## Mo-Mn-Fe-Al compound MoMnFeAl (space group F-43m)
r2SCAN+SOC results
electronic DOS in a window of about ±0.2 eV centered on the Fermi energy: 0.269 states/eV per atom

## In-Lu-Ga compound In3Lu4Ga (space group P4/mmm)
LDA results
electronic DOS in a window of about ±0.2 eV centered on the Fermi energy: 0.744 states/eV per atom

## Mo-Co-Ni compound Mo3Co2Ni (space group P-6m2), on the lattice of Mo3Ru2Ni
GGA-PBEsol results
electronic DOS in a window of about ±0.2 eV centered on the Fermi energy: 1.135 states/eV per atom
spin polarisation in the vicinity of the Fermi level: -11.73 %
second-order elastic constant C11: 219.7 GPa
second-order elastic constant C12: 229.4 GPa
second-order elastic constant C13: 98.01 GPa
second-order elastic constant C33: 302.4 GPa

## LaCoAs (space group I41md)
OFR2 results
electronic DOS in a window of about ±0.2 eV centered on the Fermi energy: 1.011 states/eV per atom

## bcc Ta, +2.25% shear strain between [001] and [110]
r2SCAN+rVV10 results
electronic DOS in a window of about ±0.2 eV centered on the Fermi energy: 1.283 states/eV per atom
average v_F: 6.109 10⁵ m/s
strain energy: 2.036 meV per atom
shearing stress (τ): 1.606 GPa

## Hf3ScC2Se2 (space group P3m1)
WC results
electronic DOS in a window of about ±0.2 eV centered on the Fermi energy: 0.314 states/eV per atom

## Mg-Pd-Ga compound Mg3Pd4Ga2 (space group P-3m1)
LDA results
electronic DOS in a window of about ±0.2 eV centered on the Fermi energy: 0.371 states/eV per atom

## indium titanium tin nitride (In3TiSn2N2) (space group P3m1)
GGA-PBEsol results
electronic DOS in a window of about ±0.2 eV centered on the Fermi energy: 0.432 states/eV per atom

## UAsSe (space group P4/nmm)
AM05 results
electronic DOS in a window of about ±0.2 eV centered on the Fermi energy: 1.988 states/eV per atom
spin polarisation in the vicinity of the Fermi level: 81.32 %
largest local spin magnetic moment μ_spin: 2.089 μB
experiment: ordered moment 1.5 μB (ZrSiS type, for U)

## copper gallium telluride (Cu3GaTe4) (space group I-42m), on the lattice of Ag3GaTe4
vdW-DF-cx results
electronic DOS in a window of about ±0.2 eV centered on the Fermi energy: 0.768 states/eV per atom

## Ag-Cu-Bi compound AgCu2Bi4 (space group R-3m), at 3 GPa
rMS-RPBEl results
electronic DOS in a window of about ±0.2 eV centered on the Fermi energy: 0.430 states/eV per atom

## TaW3Cu2 (space group Cmmm)
LDA results
electronic DOS in a window of about ±0.2 eV centered on the Fermi energy: 0.631 states/eV per atom

## CoNiV2Sb4 (space group P-3m1)
MVS results
electronic DOS in a window of about ±0.2 eV centered on the Fermi energy: 0.749 states/eV per atom

## Ni-Pt-Cu-Al compound Ni2PtCu4Al3 (space group P3m1), at 8 GPa
GGA-PBEsol results
electronic DOS in a window of about ±0.2 eV centered on the Fermi energy: 0.386 states/eV per atom

## barium selenide (Ba4Se3) (space group R-3m)
r²SCAN results
electronic DOS in a window of about ±0.2 eV centered on the Fermi energy: 0.466 states/eV per atom
Hill-averaged shear modulus G_H: 10.84 GPa
modulus of elasticity (Hill average): 28.64 GPa
Poisson's ratio (Voigt–Reuss–Hill average): 0.321
longitudinal sound speed in the polycrystalline material: 3.048 km s⁻¹
transverse elastic wave velocity in the polycrystal: 1.564 km s⁻¹

## tungsten manganese germanide (WMn2Ge) (space group P4/mmm), +1.5% biaxial strain in the (001) plane
SCAN results
electronic DOS in a window of about ±0.2 eV centered on the Fermi energy: 0.279 states/eV per atom
average v_F: 4.340 10⁵ m/s
strain energy: 8.547 meV per atom
average in-plane normal stress (+ tensile, − compressive): 7.412 GPa

## V-Ta compound V5Ta (space group P-62m)
r²SCAN results
electronic DOS in a window of about ±0.2 eV centered on the Fermi energy: 1.546 states/eV per atom

## Ti-Pd compound Ti3Pd5 (space group P4/mmm), at 5 GPa
HSE12s+SOC results
electronic DOS in a window of about ±0.2 eV centered on the Fermi energy: 0.484 states/eV per atom

## PdAuAg2Sn6 (space group P2), +1.6% uniaxial strain along [100]
LDA results
electronic DOS in a window of about ±0.2 eV centered on the Fermi energy: 0.409 states/eV per atom

## Ta2CoPt2CuAl2 (space group P-4m2)
N12 results
electronic DOS in a window of about ±0.2 eV centered on the Fermi energy: 0.640 states/eV per atom
spin polarisation in the vicinity of the Fermi level: -45.11 %
largest local spin magnetic moment μ_spin: 0.932 μB

## HgInAs (space group C2/m)
HSE results
electronic DOS in a window of about ±0.2 eV centered on the Fermi energy: 0.309 states/eV per atom

## Sc-Pt-Cu-Sn compound ScPtCuSn (space group F-43m)
LDA results
electronic DOS in a window of about ±0.2 eV centered on the Fermi energy: 0.380 states/eV per atom
average v_F: 5.235 10⁵ m/s

## Mn-Sn-Al compound Mn2SnAl (space group P4/mmm)
GGA-PBEsol results
electronic DOS in a window of about ±0.2 eV centered on the Fermi energy: 0.917 states/eV per atom
average v_F: 2.915 10⁵ m/s
spin polarisation in the vicinity of the Fermi level: -28.73 %
largest local spin magnetic moment μ_spin: 2.259 μB

## CaMg3La2Ir4 (space group C222)
r²SCAN results
electronic DOS in a window of about ±0.2 eV centered on the Fermi energy: 0.413 states/eV per atom

## copper arsenide (Cu3As) (space group Pm-3n)
HSE results
remark: doubtful
electronic DOS in a window of about ±0.2 eV centered on the Fermi energy: 0.079 states/eV per atom

## Fe-Cd-Al-Ga compound FeCd2Al3Ga3 (space group P-62m)
PBEsol+SOC results
electronic DOS in a window of about ±0.2 eV centered on the Fermi energy: 0.517 states/eV per atom
largest local spin magnetic moment μ_spin: 0.457 μB
highest atom-resolved orbital moment m_L in absolute value: 0.013 μB

## barium yttrium copper silicide (BaYCu2Si2) (space group P-3m1)
LDA results
electronic DOS in a window of about ±0.2 eV centered on the Fermi energy: 0.436 states/eV per atom

## barium cobalt germanide (BaCo2Ge) (space group P6_3/mmc), at 6 GPa
r²SCAN results
electronic DOS in a window of about ±0.2 eV centered on the Fermi energy: 0.331 states/eV per atom
spin polarisation in the vicinity of the Fermi level: -15.48 %
largest local spin magnetic moment μ_spin: 1.703 μB

## Cd5S2Se3 (space group I4/mmm), -1.2% uniaxial strain along [001]
GGA-PBEsol results
electronic DOS in a window of about ±0.2 eV centered on the Fermi energy: 0.239 states/eV per atom
strain energy: 1.255 meV per atom
longitudinal stress in uniaxial tension (+) or compression (−): -1.377 GPa

## magnesium germanide (Mg2Ge3) (space group C2/m)
mTASK results
remark: doubtful
electronic DOS in a window of about ±0.2 eV centered on the Fermi energy: 0.279 states/eV per atom

## orthorhombic Ni3Ta, -1% uniaxial strain along [100]
r²SCAN results
electronic DOS in a window of about ±0.2 eV centered on the Fermi energy: 0.589 states/eV per atom
strain energy: 1.246 meV per atom
longitudinal stress in uniaxial tension (+) or compression (−): -3.173 GPa

## La4TiPS2 (space group P2/m)
HSE results
electronic DOS in a window of about ±0.2 eV centered on the Fermi energy: 0.461 states/eV per atom
spin polarisation in the vicinity of the Fermi level: 7.02 %
largest local spin magnetic moment μ_spin: 2.239 μB